First-principles data

crystal; space group; theory; remark; formation energy [eV per atom]
trigonal Mo2SSe3; P-3m1, no. 164; r²SCAN; doubtful: it includes the strain energy of another functional's geometry; -0.54
monoclinic scandium aluminum indium oxide (Sc2AlInO6); P21/c, no. 14; GGA-PBEsol; -; -2.91
tetragonal K-Ca-Cd-Bi compound K2CaCdBi2; P-4m2, no. 115; r²SCAN; -; -0.70
orthorhombic Ga3BP3Sb; Amm2, no. 38; PET-OMat-S (machine-learned potential); -; -0.20
monoclinic Ba-In-Ga compound Ba2InGa3; Cm, no. 8; BEEF-vdW; doubtful: it includes the strain energy of another functional's geometry; -0.45
monoclinic barium lead platinum oxide (BaPbPtO3); C2/m, no. 12; MACE-MPA-0 (machine-learned potential); -; -1.48
trigonal indium aluminum arsenide (InAl2As3); P3m1, no. 156; GGA-PBEsol; -; -0.33
trigonal sodium indium sulfide (NaInS2); P3m1, no. 156; r²SCAN; -; -1.03